First-principles data

Within TASK, nitrogen substituting for oxygen together with added hydrogen near the amorphous Al$_{2}$O$_{3}$/amorphous InGaZn$_{4}$O$_{7}$ interface (6.4 Å from interface 1 on the amorphous InGaZn$_{4}$O$_{7}$ side) (remark: one site in one model; the glass itself may hold the carrier; includes a wider rearrangement of the stack; an unsure charge correction; the same calculation in HSE06 missed its lab check) is found to have a transition level above valence band of amorphous InGaZn4O7 (+6/+5) of 0.40 eV and a transition level above valence band of amorphous InGaZn4O7 (+6/+3) of 0.16 eV.